We ran PBEsol on a PuOs2Si2(100) slab in I4/mmm, #139 (4.1 Å thick layer) (remark: doubtful) and found that its magnetic moment per atom is 0.80 Bohr magnetons per atom. We ran r2SCAN on SrLa4 in I4/mmm, #139 and found that its volume per atom is 40.4 Å³/atom. We ran PBEsol on a CdSe(001) slab in P42/mnm, #136 (4.3 Å thick layer) and found that its surface energy per unit area is 0.32 J m-2. We ran PET-OMat-S (machine-learned potential) on SrMgAgAl2 in Imm2, #44 and found that its minimum optical phonon frequency ω_min at the Γ point (imaginary modes negative) is 88.54 cm-1.